According to r²SCAN, rhombohedral TaBiCaSrO$_6$(01$\bar{1}$5) (#146) has a surface energy of 0.99 J/m².

According to r²SCAN, cubic IrFeTa$_6$(201) (#200) has a surface energy of 3.04 J/m².

According to r²SCAN, the (010) surface of BiAsO3 (Pna21) has a surface energy of 0.24 J/m².

At the r²SCAN level, tetragonal Cr$_3$B$_2$(211) (#127) shows a surface energy of 3.02 J/m².

According to r²SCAN, tetragonal Mo$_2$HgCaO$_8$(001) (#82) has a surface energy of 0.51 J/m².

At the r²SCAN level, monoclinic TaZnLaSrO$_6$(011) (#4) shows a surface energy of 1.15 J/m².

At the r²SCAN level, orthorhombic Hf$_4$BaN$_6$(111) (#65) shows a surface energy of 1.26 J/m².

According to r²SCAN, cubic TiScN(111) (#216) has a surface energy of 2.04 J/m².

According to r2SCAN+rVV10, tetragonal ordered Ba$_{0.2}$Sr$_{0.8}$Te(112) (#139) has a surface energy of 0.49 J/m².

According to r²SCAN, monoclinic Hg$_2$Ag$_3$Sc(31$\bar{1}$) (#11) has a surface energy of 0.93 J/m².

According to PBEsol, orthorhombic IrZrSi(100) (#62) has a surface energy of 2.56 J/m².

At the r²SCAN level, monoclinic Ga$_2$NH$_2$F$_5$(110) (#5) shows a surface energy of 0.65 J/m².